Simulation summary

Q: What does DFT (r2SCAN) give for Zr₂Fe₃Ge (space group No. 194)?
A: The mean Zr on-site force constant is 151 N/m, the mean Fe on-site force constant is 158 N/m and the mean Ge on-site force constant is 156 N/m.